{"formula": "Ti on the Si site at the tetragonal WSi₂(110)/Si-terminated 3C-SiC(111) coincidence interface", "case": "substituting on the most open Si site, one solute atom per 0.71 nm², matched at 4:9 surface cells, rotated by 0.2°, SiC strained by -1.7% and -2.5%", "xc": "r2SCAN", "remark": "not checked against measurements; an idealized interface, with no sites tried inside the SiC", "segregation energy from a substitutional site in bulk WSi2 (negative if bound) [eV]": -0.86}
{"formula": "Si-site Cu at the symmetric tilt grain boundary with (114) boundary plane and [11̄0] tilt axis in C11b WSi₂", "case": "substituting for Si 2.6 Å from the boundary plane, one solute atom per 0.82 nm²", "xc": "r2SCAN", "remark": "not checked against measurements", "segregation energy from a substitutional site in bulk WSi2 (negative if bound) [eV]": -0.26}
{"formula": "Al substituting for W at the coincidence interface of tetragonal WSi2(110) with N-terminated TiN(111)", "case": "one solute atom per 0.71 nm², matched at 4:9 surface cells, rotated by 0.2°, TiN strained by 1.2% and 0.4%", "xc": "PBEsol", "remark": "not checked against measurements; an idealized interface, with no sites tried inside the TiN; the solute relaxes over 1 Å off that site", "segregation energy from a substitutional site in bulk WSi2 (negative if bound) (most stable site) [eV]": -4.16}
{"formula": "Ru replacing W at the coincidence heterointerface of the tetragonal polymorph of WSi₂, (110) face, and the Ta-terminated (0001) face of WC-prototype TaN", "case": "substituting on the most compressed W site, one solute atom per 0.71 nm², matched at 4:9 surface cells, rotated by 0.2°, TaN strained by 3.1% and 2.3%", "xc": "r2SCAN", "remark": "not checked against measurements; an idealized interface, with no sites tried inside the TaN", "segregation energy from a substitutional site in bulk WSi2 (negative if bound) [eV]": -0.09}